Simulation summary

Calculations on a single Rh adatom at a B-type step on Rh(111) with Ag in every other edge site with transition-state theory on RPBE with PBEsol's prefactor (remark: the same calculation in r2SCAN+rVV10 missed its lab check on barriers; the adatom is metastable, as it's lower once it enters or rearranges the surface; the added element's arrangement is assumed) yield a rate constant k(25 °C) per path for terrace hops of 4.9e+08 s⁻¹, a rate constant k(100 °C) per path for terrace hops of 2.6e+09 s⁻¹, a rate constant k(250 °C) per path for terrace hops of 1.8e+10 s⁻¹ and a rate constant k(400 °C) per path for terrace hops of 5.1e+10 s⁻¹.
With transition-state theory on r2SCAN+rVV10, we obtain for a single Cu adatom at a B-type step on Cu(111) with Al in every other edge site (remark: this method missed its lab check on barriers; the added element's arrangement is assumed; only a scale, as the barrier is under 3 kT) a rate constant k(25 °C) per path for terrace hops of 1.6e+11 s⁻¹, a rate constant k(100 °C) per path for terrace hops of 2.6e+11 s⁻¹, a rate constant k(250 °C) per path for terrace hops of 4.7e+11 s⁻¹ and a rate constant k(400 °C) per path for terrace hops of 6.5e+11 s⁻¹.
Calculations on a single Ru adatom at a close-packed step of Ir(100) with transition-state theory on r2SCAN+rVV10 (remark: this method missed its lab check on barriers; functionals disagree on its spin) yield a rate constant k(25 °C) per path for terrace hops of 9.7e-08 s⁻¹, a rate constant k(100 °C) per path for terrace hops of 0.00081 s⁻¹, a rate constant k(250 °C) per path for terrace hops of 24 s⁻¹ and a rate constant k(400 °C) per path for terrace hops of 7100 s⁻¹.
With transition-state theory on RPBE with PBEsol's prefactor, we obtain for an isolated Ru adatom at the A step of stepped Ru(0001), the step having a square microfacet and Zn in every third edge site (remark: the same calculation in r2SCAN+rVV10 missed its lab check on barriers; the adatom is metastable, as it's lower once it enters or rearranges the surface; the added element's arrangement is assumed) a rate constant k(25 °C) per path for terrace hops of 0.098 s⁻¹, a rate constant k(100 °C) per path for terrace hops of 51 s⁻¹, a rate constant k(250 °C) per path for terrace hops of 64000 s⁻¹ and a rate constant k(400 °C) per path for terrace hops of 3.4e+06 s⁻¹.